Simulation summary

Q: What does HSE06 give for Rb3Ag2CaF9 (P-3m1)?
A: The size of the largest magnetic moment inside any silver atomic sphere is 0.63 μ_B and the size of the largest magnetic moment inside any fluorine atomic sphere is 0.10 μ_B.

Task: estimate the r²SCAN result for Lu2Ir3Si5 (Ibam).
Answer: rigidity modulus 64.7 GPa, Young modulus 174 GPa, Poisson's ratio 0.34, ρ 11 g/cm^3, K 181 GPa and elastic anisotropy index Aᵁ 0.60

Q: What does r²SCAN give for NiPd2Al3 (P4/mmm)?
A: The optical absorption per unit volume of a small spherical particle in water between 400 and 700 nm is 28 μm²/μm³ and the optical absorption per unit volume of a small spherical particle in water between 700 and 1350 nm is 3.6 μm²/μm³.

Q: What does r²SCAN give for Cu5Ag (Pmmm)?
A: The Re εr at 633 nm wavelength is -11 and the imaginary relative permittivity (2nk) at 633 nm is 7.3.

Q: What does r²SCAN give for RhIr (P4/mmm)?
A: The optical absorption per unit volume of a small spherical particle in water between 400 and 700 nm is 6.3 μm²/μm³ and the optical absorption per unit volume of a small spherical particle in water between 700 and 1350 nm is 1.7 μm²/μm³.

Task: estimate the r²SCAN result for CaWO4 (I41/a).
Answer: bulk modulus K 85 GPa
When it is measured, the bulk modulus is 78 GPa.

Q: What does r²SCAN give for NbPt6Al (P4/mmm)?
A: The Im ε_inter at ħω = 3 eV is 26 and the Im ε_inter at ħω = 5 eV is 7.6.

Task: estimate the r²SCAN result for Sc2Au (P-62m).
Answer: Sc 3d PDOS at EF (states/eV/Sc atom) 0.67 and Au 5d PDOS at EF (states/eV/Au atom) 0.048

Task: estimate the r²SCAN+rVV10 result for KMgScS3 (P2_1/m).
Answer: conduction-band effective mass along b 0.48 m_e, electron effective mass along the a axis 1.3 m_e and electron effective mass perpendicular to the ab plane 16 m_e

Q: What does HSE06 give for Ag7BiSe6 (R3)?
A: The computed electronic band gap is 0.00 eV.

Task: estimate the r²SCAN result for Tl2AgBiF6 (C2/m).
Answer: electron band mass 1.10 m_e

Task: estimate the r²SCAN result for VMoRh3 (C2/c).
Answer: average Bader volume per V atom 9.6 Å^3, average Bader volume per Mo atom 13.5 Å^3 and average Bader volume per Rh atom 15.6 Å^3